First-principles data

| compound | symmetry | theory | result |
|---|---|---|---|
| Hg3MnO2F6 | P-3m1 | r2SCAN+U+rVV10 | spacing between the uppermost valence band and the next one of like spin 0.00 eV |
| Rb2NaCmF6 | I4/m | r²SCAN | spacing between the uppermost valence band and the next one of like spin 0.00 eV; absolute energy difference between the majority- and minority-spin VBMs 2.70 eV |
| Y3Mg2CrS8 | R-3m | r²SCAN | spacing between the uppermost valence band and the next one of like spin 0.00 eV |
| K4Y3PuSe8 | R-3m | r2SCAN+rVV10 | spacing between the uppermost valence band and the next one of like spin 0.02 eV; absolute energy difference between the majority- and minority-spin VBMs 0.95 eV |
| K2NaPuF6 | P2_1/c | r²SCAN | spacing between the uppermost valence band and the next one of like spin 0.00 eV |
| K4Ni3O6 | P1 | r2SCAN+U | spacing between the uppermost valence band and the next one of like spin 0.02 eV |
| VSb3(PO4)6 | P1 | r2SCAN+U | spacing between the uppermost valence band and the next one of like spin 0.00 eV; absolute energy difference between the majority- and minority-spin VBMs 2.17 eV |
| Y2CuO4 | Cmce | r²SCAN | spacing between the uppermost valence band and the next one of like spin 0.57 eV |
| CaCo2O4 | I4_1/a | r2SCAN+U | spacing between the uppermost valence band and the next one of like spin 0.08 eV |
| Na2Ag2MnCl6 | C2/m | r2SCAN+U+rVV10 | spacing between the uppermost valence band and the next one of like spin 0.04 eV |
| CsKCoCl4 | P2_1/m | r2SCAN+U+rVV10 | spacing between the uppermost valence band and the next one of like spin 0.00 eV |
| AmHf(BO3)2 | R-3c | r²SCAN | spacing between the uppermost valence band and the next one of like spin 0.00 eV |
| K2Cm2Ti3O10 | I4/mmm | r²SCAN | spacing between the uppermost valence band and the next one of like spin 0.00 eV |
| AgCrGeSe3 | Cmcm | r²SCAN | spacing between the uppermost valence band and the next one of like spin 0.12 eV |
| Tl3Mn2SnF9 | P-3m1 | r2SCAN+U | spacing between the uppermost valence band and the next one of like spin 0.62 eV |
| RbZnMnCl5 | C2/c | r2SCAN+U+rVV10 | spacing between the uppermost valence band and the next one of like spin 0.00 eV |